Computed values

r2SCAN meta-GGA predicts that Mg4CdS5 (space group I-4m2, #119) has a high-frequency dielectric constant of 4.05, an ionic dielectric constant of 2.69, a refraction index of 2.01, a birefringence Δn of 0.007, an electronic zero-frequency reflectivity R(0) of 0.113 and an electronic polarizability volume of 27.9 Å³ per formula unit.
r2SCAN meta-GGA predicts that 2H-CuGaO2 has a high-frequency dielectric constant of 5.47, an ionic dielectric constant of 4.35, a refraction index of 2.34, a birefringence Δn of 0.308, an electronic zero-frequency reflectivity R(0) of 0.161 and an electronic polarizability volume of 6.22 Å³ per formula unit.
HSE06 hybrid DFT predicts that La2Ag2O2SeS (space group P4mm, #99) has a high-frequency dielectric constant of 6.10, a refraction index of 2.47, a birefringence Δn of 0.078, an electronic zero-frequency reflectivity R(0) of 0.179 and an electronic polarizability volume of 23.4 Å³ per formula unit.
HSE06 hybrid DFT predicts that Ba2SnTe2S2 (space group P2_1/m, #11) has a high-frequency dielectric constant of 5.95, a refraction index of 2.44, a birefringence Δn of 0.240, an electronic zero-frequency reflectivity R(0) of 0.175 and an electronic polarizability volume of 34.6 Å³ per formula unit.
r2SCAN and r2SCAN+rVV10 gives Sr2SiTe2S2 (space group P21/m) a high-frequency dielectric constant of 5.81, an ionic dielectric constant of 6.63, a refraction index of 2.41, a birefringence Δn of 0.154, an electronic zero-frequency reflectivity R(0) of 0.171 and an electronic polarizability volume of 29.1 Å³ per formula unit.
r2SCAN and r2SCAN+rVV10 gives Sr4BiPO (space group I4mm, #107) a high-frequency dielectric constant of 7.16, an ionic dielectric constant of 13.6, a refraction index of 2.68, a birefringence Δn of 0.094, an electronic zero-frequency reflectivity R(0) of 0.208 and an electronic polarizability volume of 32.6 Å³ per formula unit.
HSE06 hybrid DFT gives Cs4Mg3F10 (space group Cmce, #64) a high-frequency dielectric constant of 2.14, a refraction index of 1.46, a birefringence Δn of 0.009, an electronic zero-frequency reflectivity R(0) of 0.036 and an electronic polarizability volume of 20.0 Å³ per formula unit.
HSE06 hybrid DFT predicts that Sr2(CN2)F2 (space group P-3m1, #164) has a high-frequency dielectric constant of 2.49, a refraction index of 1.58, a birefringence Δn of 0.181, an electronic zero-frequency reflectivity R(0) of 0.050 and an electronic polarizability volume of 9.31 Å³ per formula unit.
r2SCAN and HSE06 predicts that BaMgF6 (space group C2/m, #12) has a high-frequency dielectric constant of 2.68, an ionic dielectric constant of 5.17, a refraction index of 1.64, a birefringence Δn of 0.580, an electronic zero-frequency reflectivity R(0) of 0.058 and an electronic polarizability volume of 10.0 Å³ per formula unit.
HSE06 hybrid DFT gives Sr3DyRhO6 (space group R-3c, #167) a high-frequency dielectric constant of 4.12, a refraction index of 2.03, a birefringence Δn of 0.165, an electronic zero-frequency reflectivity R(0) of 0.115 and an electronic polarizability volume of 19.0 Å³ per formula unit.
r2SCAN and HSE06 gives Ba2Ru3O8 (space group C2/m, #12) a high-frequency dielectric constant of 5.39, an ionic dielectric constant of 7.98, a refraction index of 2.32, a birefringence Δn of 0.580, an electronic zero-frequency reflectivity R(0) of 0.158 and an electronic polarizability volume of 27.6 Å³ per formula unit.
HSE06 hybrid DFT predicts that Li2B10H10 (space group P6_422, #181) has a high-frequency dielectric constant of 2.78, a refraction index of 1.67, a birefringence Δn of 0.027, an electronic zero-frequency reflectivity R(0) of 0.062 and an electronic polarizability volume of 18.6 Å³ per formula unit.
r2SCAN+U and HSE06 gives Ta2VO6 (space group P42/mnm) a high-frequency dielectric constant of 5.55, an ionic dielectric constant of 22.1, a refraction index of 2.36, a birefringence Δn of 0.227, an electronic zero-frequency reflectivity R(0) of 0.163 and an electronic polarizability volume of 15.0 Å³ per formula unit.
HSE06 hybrid DFT predicts that Sr2Fe3O3S2 (space group Pbam, #55) has a high-frequency dielectric constant of 5.36, a refraction index of 2.31, a birefringence Δn of 0.035, an electronic zero-frequency reflectivity R(0) of 0.157 and an electronic polarizability volume of 21.0 Å³ per formula unit.
r2SCAN meta-GGA predicts that Na5Pr4Si4O16F (space group I-4, #82) has a high-frequency dielectric constant of 3.01, an ionic dielectric constant of 9.63, a refraction index of 1.73, a birefringence Δn of 0.010, an electronic zero-frequency reflectivity R(0) of 0.072 and an electronic polarizability volume of 38.0 Å³ per formula unit.
HSE06 hybrid DFT predicts that SrTcO3 (space group Pnma) has a high-frequency dielectric constant of 6.10, a refraction index of 2.47, a birefringence Δn of 0.009, an electronic zero-frequency reflectivity R(0) of 0.180 and an electronic polarizability volume of 9.30 Å³ per formula unit.